Simulation summary

* RhCuF8 (100) surface (space group Imm2), film 9.3 angstroms in thickness: r2SCAN+rVV10 net magnetic moment μ 0.33 μB/atom